First-principles data

Li$_{2}$RuBr$_{6}$ (P$\bar{3}$1m) by r²SCAN+rVV10 → nearest neighbours (Ru–Br) 2.50 Å, nearest neighbours (Li–Br) 2.67 Å
CsNpGe$_{2}$Br$_{8}$ (R$\bar{3}$) by r²SCAN+rVV10 → nearest neighbours (Ge–Br) 2.41 Å, nearest neighbours (Np–Br) 2.88 Å, nearest neighbours (Cs–Br) 3.66 Å
SrCaZnP$_{2}$ (Cmc2$_{1}$) by r2SCAN → nearest neighbours (Zn–P) 2.37 Å, nearest neighbours (Ca–P) 2.95 Å, nearest neighbours (Sr–P) 3.03 Å
tetragonal YMn₄Si₂ (No. 136) by r2SCAN → nearest neighbours (Mn–Si) 2.50 Å, nearest neighbours (Y–Si) 3.00 Å
Rb$_{2}$CoFeSe$_{4}$ (Fddd) by r²SCAN+rVV10 → nearest neighbours (Co–Se) 2.33 Å, nearest neighbours (Fe–Se) 2.34 Å, nearest neighbours (Rb–Se) 3.51 Å
CsRb$_{2}$Br$_{3}$ (P$\bar{3}$m1) by r²SCAN+rVV10 → nearest neighbours (Rb–Br) 3.43 Å, nearest neighbours (Cs–Br) 3.59 Å
CeIrSi$_{2}$ (Cmcm) by r2SCAN → nearest neighbours (Ir–Si) 2.36 Å, nearest neighbours (Ce–Si) 3.19 Å
Cs$_{2}$CdZn$_{3}$F$_{12}$ (R$\bar{3}$m) by r2SCAN → nearest neighbours (Zn–F) 1.93 Å, nearest neighbours (Cd–F) 2.19 Å, nearest neighbours (Cs–F) 3.15 Å